Simulation summary

Compound	System	Method	Remark	Lowest unoccupied level of the slab (after the step, with any gaseous product gone, relative to vacuum) [eV]
α-cristobalite SiO2(101) with 4.9 single silanols per nm²	reaction O-Zr(C5H5)(NMe2)2* + NH2 → O-Zr(C5H5)(NMe2)(NMeCH2)* + NH3 (hydrogen abstraction by a radical; following O-H* + ZrCp(NMe2)3 → O-Zr(C5H5)(NMe2)2* + HNMe2; the grafted Zr is bonded to one O of the surface), 1.63 nm² cell	HSE06-D3(BJ)//r2SCAN+rVV10	-	-1.93
H/Si(111) at a coverage of one H on every top-layer Si atom	etch step (*Si)SiHCl2 + H2O(g) → *SiH + SiHCl2(OH)(g) (H2O breaking the last Si-Si back bond), 1.15 nm² cell	r2SCAN+rVV10	its k-points omit Γ, so the gap may be too wide	-3.62